## Mn3NiTaZr [No. 160]
r²SCAN results
formation energy: -0.15 eV per atom

## HgCd3S4 [Pm-3m]
r2SCAN+rVV10 results
shear modulus: 34 GPa
Young's modulus: 91 GPa

## FNbO2 [No. 84]
r²SCAN results
electronic permittivity by r2SCAN: 3.48

## AgZnAlO3 [P3]
r²SCAN results
magnetic moment: 0.00 μB per atom

## La2Te5Yb2 [No. 139]
r2SCAN+rVV10 results
remark: the magnetic order is undecided
magnetic moment: 0.12 μB per atom

## GeNb7 [No. 12]
r²SCAN results
formation energy: -0.10 eV per atom

## Sc2Mo3Mn4Al3C6 [P-62m]
r²SCAN results
shear modulus: 115 GPa
Young's modulus: 277 GPa

## RbAgNiF6 [F-43m], (210) surface
r2SCAN+U results
remark: may be polar
surface energy: 0.64 J/m²

## Gd2MoO5 [No. 14]
r²SCAN results
volume: 14.4 Å³ per atom

## As2Cu2MnO8Zn [No. 12]
HSEsol results
largest atomic moment: 4.21 μB
magnetisation: 0.00 T
lead of parallel spins over the best other order: -2 meV per magnetic atom

## O6Os2Zn [No. 136]
r²SCAN results
largest atomic moment: 1.02 μB
magnetisation: 0.00 T
lead of parallel spins over the best other order: -93 meV per magnetic atom

## Li6SiTi [No. 166]
r²SCAN results
volume: 16.8 Å³ per atom

## BiVTcO6 [P1]
HSE06 results
theoretical least direct gap: 2.70 eV
density: 5.66 g/cm³
energy above competing phases: 135 meV/atom

## C25F10K2NNiP [No. 1]
r2SCAN+rVV10 results
density: 2.19 g/cm³
energy above competing phases: 91 meV/atom
cohesive energy: 6.34 eV/atom

## Au8Bi [P4/nmm]
r²SCAN results
density: 17.31 g/cm³
cohesive energy: 3.29 eV/atom
states at Fermi level: 0.269 per eV per atom

## Cd3Pr2Sb4 [No. 156]
r2SCAN+rVV10 results
remark: 4f moments left out
magnetic moment: 0.00 μB per atom

## Co2InTi [No. 123]
r²SCAN results
formation energy: -0.23 eV per atom

## wurtzite LaN
r²SCAN results
formation energy: -1.50 eV per atom
experimental value: LaN (Fm-3m): formation enthalpy -301.7 kJ/mol (298 K)

## Be2Cu3O5 [No. 5]
r2SCAN+U results
theoretical least direct gap: 0.81 eV

## GaLiN5ScZr2 [No. 156]
HSE06 results
theoretical band gap: 1.87 eV

## Pb2FeRuO6 [C2/m]
r²SCAN results
volume: 12.3 Å³ per atom

## Al6Cd4Fe4MnS20 [No. 5]
r²SCAN results
volume: 22.5 Å³ per atom

## Co2Mn3O8 [No. 31]
r2SCAN+U results
formation energy: -1.72 eV per atom

## CoPdSb2 [No. 164]
r2SCAN+rVV10 results
shear modulus: 54 GPa
Young's modulus: 141 GPa

## Cu2MgIn2S5 [Cm], (010) surface
r²SCAN results
surface energy: 0.58 J/m²

## HfPt6Sc [No. 166]
MS2 results
formation energy: -1.08 eV per atom

## HgBeO2 [Pna21]
r2SCAN+rVV10 results
volume: 10.8 Å³ per atom

## Be3Bi2P4 [P21/m]
r2SCAN+rVV10 results
magnetic moment: 0.00 μB per atom

## Cu2Ga5NO2 [No. 9]
r²SCAN results
energy above competing phases: 56 meV/atom
states at Fermi level: 0.09 per eV per atom

## Fe2GaIrO6 [No. 146]
r2SCAN+U results
volume: 10.2 Å³ per atom

## Ag2CoGe2Te5 [No. 166]
r2SCAN+rVV10 results
formation energy: -0.01 eV per atom

## Zn2SnTe4 [Pmn21]
r2SCAN+rVV10 results
density: 5.68 g/cm³
energy above competing phases: 33 meV/atom
cohesive energy: 2.74 eV/atom